Calculated properties

crystal; symmetry; method; result
CrRh2Zn; Fm-3m, cubic; DFT (r2SCAN); "plasma frequency ωp 2.31 eV; r.m.s. Fermi speed 2.71 ×10⁵ m/s; interconnect figure of merit ρλ 33.9 ×10⁻¹⁶ Ω m²"
SrLaPd10; Pmmm, orthorhombic; DFT (r2SCAN); "plasma frequency ωp 4.04 eV; r.m.s. Fermi speed 3.56 ×10⁵ m/s; interconnect figure of merit ρλ 11.8 ×10⁻¹⁶ Ω m²; smallest principal plasma frequency 3.22 eV; largest intraband plasma frequency 4.91 eV; resistivity × MFP along the best axis 7.53 ×10⁻¹⁶ Ω m²"